Calculated properties

We ran PBEsol on AlB2GaN4 in P-42m and found that its shear modulus (Hill average) is 180.0 GPa, its Young's modulus (Hill average) is 440.8 GPa, its elastic constant C11 is 407.2 GPa, its elastic constant C12 is 189.8 GPa and its elastic constant C13 is 174.7 GPa.
When BiLaO6Sc2 in P-3m1 is calculated with MACE-MPA-0 (machine-learned potential), the shear modulus (Hill average) is 53.45 GPa, the Young's modulus (Hill average) is 141.2 GPa, the elastic constant C11 is 194.8 GPa, the elastic constant C12 is 109.3 GPa, the elastic constant C13 is 95.94 GPa and the elastic constant C33 is 193.1 GPa.
We ran PET-OMat-S (machine-learned potential) on S8TaV in P422 and found that its shear modulus (Hill average) is 54.04 GPa, its Young's modulus (Hill average) is 127.3 GPa, its elastic constant C11 is 163.3 GPa, its elastic constant C12 is 36.04 GPa, its elastic constant C13 is 10.80 GPa and its elastic constant C33 is 152.9 GPa.
When B2NP in P-6m2 is calculated with rev-vdW-DF2, the shear modulus (Hill average) is 45.45 GPa, the Young's modulus (Hill average) is 117.2 GPa, the elastic constant C11 is 440.1 GPa, the elastic constant C12 is 228.8 GPa and the elastic constant C13 is 3.16 GPa.